MgCaSi2N4 (I-4) | r2SCAN (remark: doubtful) | hole effective mass m_h* harmonically averaged over directions: 1.906 m_0
ordered In0.5Ga1.5Te5 (Cm) | rVV10 (remark: doubtful) | hole effective mass m_h* harmonically averaged over directions: 0.430 m_0
InGa3AlN5 (Imm2) | r2SCAN | hole effective mass m_h* harmonically averaged over directions: 0.445 m_0
ordered Ba0.2Sr0.6Ca0.2O (Cm) | PBEsol (remark: doubtful) | hole effective mass m_h* harmonically averaged over directions: 1.682 m_0
TiAg2MgS4 (I-42m) | PBEsol | hole effective mass m_h* harmonically averaged over directions: 2.323 m_0 | Hill shear modulus: 12.02 GPa | polycrystalline Young's modulus (Hill): 33.98 GPa | elastic constant C11: 80.38 GPa | elastic constant C12: 62.49 GPa
AgBO2 (I-42d) | TASK (remark: doubtful) | hole effective mass m_h* harmonically averaged over directions: 2.295 m_0
SnAlAgTe3S (P1) | r2SCAN (remark: doubtful) | hole effective mass m_h* harmonically averaged over directions: 0.352 m_0
InNa2I3 (Immm) | r2SCAN | hole effective mass m_h* harmonically averaged over directions: 0.533 m_0
TiPb2SiO6 (P4/mmm) | WC | hole effective mass m_h* harmonically averaged over directions: 0.393 m_0
Sr2Ge (Fm-3m) | LDA (remark: doubtful: the gap is so narrow that the bands may be inverted) | hole effective mass m_h* harmonically averaged over directions: 0.465 m_0
Al2GaAs3 (C222) | LDA | hole effective mass m_h* harmonically averaged over directions: 0.186 m_0 | Hill shear modulus: 42.07 GPa | polycrystalline Young's modulus (Hill): 106.5 GPa | Poisson's ratio (Voigt–Reuss–Hill average): 0.266 | empirical-model Hv: 6.353 GPa
ZnSrC2O6 (R-3) | mBEEF | hole effective mass m_h* harmonically averaged over directions: 2.834 m_0
ordered Mg0.5Zn0.5Se (R3m) | mBJ | hole effective mass m_h* harmonically averaged over directions: 0.513 m_0
WScN3 (Pm) | rev-vdW-DF2 | hole effective mass m_h* harmonically averaged over directions: 0.359 m_0
Na2SrSnCl6 (R3) | TASK | hole effective mass m_h* harmonically averaged over directions: 3.612 m_0
ordered In0.5Ga0.25Al0.25Sb0.25P0.75 (Pm) | TASK | hole effective mass m_h* harmonically averaged over directions: 0.237 m_0